We ran r2SCAN+rVV10 on the point defect Ni_Al in cubic titanium trialuminide (on 1 of 24 sublattice sites) and found that its mean density of states in a window of roughly ±0.4 eV centred on E_F is 0.457 states/eV per atom.
When MnFe2CoNi8 (P4/mmm, tetragonal) is calculated with GAM, the mean density of states in a window of roughly ±0.4 eV centred on E_F is 0.802 states/eV per atom, the spin polarization around the Fermi energy is -62.14 % and the largest atomic spin magnetic moment is 3.510 μ_B.
When the point defect In_Nb in A15 Nb3Te (on 1 of 24 sublattice sites) is calculated with rev-vdW-DF2, the mean density of states in a window of roughly ±0.4 eV centred on E_F is 0.619 states/eV per atom.
When In substituting for Au in Pt3Au (P4/mmm) (25% In) is calculated with r2SCAN+rVV10 (remark: doubtful), the mean density of states in a window of roughly ±0.4 eV centred on E_F is 1.050 states/eV per atom.
We ran HSE06 hybrid DFT on Rh6Mg4InGa (I4/mmm) and found that its mean density of states in a window of roughly ±0.4 eV centred on E_F is 0.298 states/eV per atom and its E_mix (ref. Rh3Mg2In and Rh3Mg2Ga, both P4/mmm) is 17.63 meV/atom.
We ran HISS on Ni3B (I-42m) and found that its mean density of states in a window of roughly ±0.4 eV centred on E_F is 0.400 states/eV per atom.
When Cl substituting for Te (site 5 of 5) in La2Te5 (P21/m) (1 in 20) is calculated with MVS, the mean density of states in a window of roughly ±0.4 eV centred on E_F is 0.236 states/eV per atom.
We ran HSE06 hybrid DFT on Nb2CoRuAl (C2/c, monoclinic) and found that its mean density of states in a window of roughly ±0.4 eV centred on E_F is 0.505 states/eV per atom and its E_mix (ref. Nb2Co2Al and Nb2Ru2Al, both Immm) is -15.69 meV/atom.
We ran OFR2 on Ba2Pt3CuGe4 (P-4m2, tetragonal) and found that its mean density of states in a window of roughly ±0.4 eV centred on E_F is 0.512 states/eV per atom.
When the point defect Cd_Nb in D022 niobium trialuminide (I4/mmm, tetragonal) (with 20% cadmium) is calculated with HSE06 hybrid DFT, the mean density of states in a window of roughly ±0.4 eV centred on E_F is 0.266 states/eV per atom.
We ran r2SCAN meta-GGA on GeSbTe3 (C2/m, monoclinic) and found that its mean density of states in a window of roughly ±0.4 eV centred on E_F is 0.355 states/eV per atom.
When the point defect Ta_V in TiVPt6 (P4/mmm, tetragonal) (on 1 of 4 sublattice sites) is calculated with mBEEF, the mean density of states in a window of roughly ±0.4 eV centred on E_F is 0.542 states/eV per atom, the spin polarization around the Fermi energy is 39.61 %, the total magnetic moment per cell is 5.82 μ_B and the largest atomic spin magnetic moment is 1.957 μ_B.